{"formula": "molybdenum (110) substrate carrying an adsorbed layer of atomic phosphorus", "case": "surface cell area 1.12 nm²", "xc": "rev-vdW-DF2", "remark": "at best metastable in rev-vdW-DF2", "average formation energy per adsorbate at a coverage of 16.9 nm⁻², relative to gas-phase PH3 and H2 [eV]": -1.08}
{"formula": "reaction 2 Ir(acac)(CO)2(g) + 11 AlH3(N(CH3)3)(g) → Ir2Al9(s) + 2 AlH2(acac)(g) + 11 N(CH3)3(g) + 4 CO(g) + 29/2 H2(g)", "case": "acac: acetylacetonate", "xc": "RPBE//rev-vdW-DF2", "remark": "this method missed its lab check, putting depositions too far uphill", "electronic energy of reaction [eV]": -7.40, "ΔrG at 200 °C, pi = 1 bar for every gas [eV]": -19.19, "ΔrG at 300 °C, pi = 1 bar for every gas [eV]": -21.44, "ΔrG at 400 °C, pi = 1 bar for every gas [eV]": -23.72}
{"formula": "hydroxylated monoclinic HfO2(-111) surface (2.3 terminal OH/nm², 2.3 bridging OH/nm²)", "case": "surface Hf atom (bonded to 6 O, and to O of the adsorbate; 1.8 Å below the adsorbate-free surface's top heavy atom) beside intact adsorbed EtCOOH, surface coverage 0.76 nm⁻²", "xc": "r2SCAN ΔSCF on r2SCAN+rVV10 geometries", "remark": "its lab check passed, but had no case like this; at best metastable, as a reacted form is lower; less sure for a transition metal in a compound", "Hf 4f7/2 relative binding energy (substrate line set to zero) [eV]": 0.20, "initial-state contribution to the Hf 4f7/2 core-level shift relative to the substrate peak [eV]": 0.13, "final-state component of the Hf 4f7/2 CLS (referenced to the substrate line) [eV]": 0.07}
{"formula": "the reaction Al(CH3)3* + RhCl(CO)2* → Al(CH3)3Cl* + Rh(CO)2* on Rh(111)", "xc": "optB88-vdW//rev-vdW-DF2", "remark": "the same calculation in rev-vdW-DF2 missed its lab check; only an estimate, as no saddle converged; the top lies below the separated reactants or products", "barrier height from the separately adsorbed reactants [eV]": 0.90}
{"formula": "interstitial H in amorphous In-Ga oxide (In:Ga = 1:1)", "xc": "HISS", "remark": "a learned potential made the glass; not checked against measurements; some of its traps are shallow in r2SCAN, and may ionise in a larger cell", "std. dev. of the charge-state transition level ε(+1/-1) over sites [eV]": 0.18, "standard deviation of the (+1/-1) charge transition level over sites, after any downhill hop in each charge state [eV]": 0.18}
{"formula": "aniline adsorbed on bare monoclinic ZrO2(-111)", "case": "molecularly adsorbed at 0.75 per nm²", "xc": "r2SCAN+rVV10", "ΔE_ads (negative means binding) [eV]": -1.69}
{"formula": "gaseous BH2(OEt)", "case": "name: ethoxyborane", "xc": "ωB97X-D3(BJ)", "zero point energy (ZPE) [eV]": 2.527}
{"formula": "orthorhombic NbNiAs", "sg": "Pnma, no. 62", "case": "r2SCAN-relaxed structure, b < a < c", "xc": "LAK", "a-axis ρ₀λ figure of merit in the constant-mean-free-path approximation [×10⁻¹⁶ Ω m²]": 47.5, "resistivity–mean free path product for transport along b, constant-λ approximation [×10⁻¹⁶ Ω m²]": 51.2, "(ρ₀λ)_c, constant mean free path [×10⁻¹⁶ Ω m²]": 46.6, "ρ0λ from the directionally averaged conductivity in the constant-mean-free-path approximation [×10⁻¹⁶ Ω m²]": 48.3}